DFT results

Ba6Mo3WO18 in R3, No. 146 by HSE06 hybrid DFT -> cell volume per atom 14.9 Å³/atom
IrRh2Ni5 in I4/mmm by BEEF-vdW -> magnetic moment 0.46 μ_B/atom
CaLa2Pd, thin (100)-oriented layer, ~11 Å thick, indexed on the ordered crystal's axes by DFT (PBEsol) -> mean density of states in a window of roughly ±0.2 eV centred on E_F 1.258 states/eV per atom
Y3Pt2AgIn3(10-10) in P-62m, No. 189, film thickness 13.3 Å by HSE06 hybrid DFT -> mean density of states in a window of roughly ±0.2 eV centred on E_F 0.501 states/eV per atom
Pd7Sn in Fm-3m, No. 225, Al atom occupying a Sn lattice site, site fraction 1/4 by DFT-LDA (remark: doubtful: it includes the strain energy of another functional's geometry) -> substitutional energy -0.51 eV
SrAgCrSe3 in P21/m, Br substituting for Se (next to 3 Ag and 1 Cr), 16.7% Br by r2SCAN meta-GGA -> calculated HOMO-LUMO gap 0.000 eV
TiWB2 in Pmc21, No. 26 by DFT (PBEsol) -> θ_D^el 725.5 K
Pt2SeSO8 in Amm2 by PBE0-1/3 -> cell volume per atom 11.6 Å³/atom
CsK2At3(11-20) in P-3m1, No. 164, film thickness 10.4 Å by PET-MAD-S 1.6+D3(BJ) (machine-learned potential) -> surface formation energy 0.21 J/m^2
YCu3Ga2 in P63/mmc, No. 194 by r²SCAN+SOC -> mean density of states in a window of roughly ±0.4 eV centred on E_F 0.403 states/eV per atom
Co2NiAl5(100) in I4mm, No. 107, film thickness 7.9 Å by r²SCAN+rVV10 -> mean density of states in a window of roughly ±0.2 eV centred on E_F 0.497 states/eV per atom
Hf2Si in I4/mcm, No. 140, Pt atom occupying a Hf lattice site, site fraction 1/16 by OFR2 (remark: doubtful: it includes the strain energy of another functional's geometry) -> substitutional energy 0.75 eV